DFT results

With GGA-PBEsol, we obtain for boundary diffusion of Re in hcp Ru along the (10-11)[1-210] symmetric tilt boundary (remark: the same calculation in r2SCAN missed its lab check) a total activation energy for diffusion along [1-210] of 4.24 eV, a total activation energy for diffusion along [10-1-2] of 4.79 eV, an activation energy difference relative to bulk diffusion, along the easiest direction of -1.36 eV and a Q_gb,min − Q_bulk + E_seg of -1.46 eV.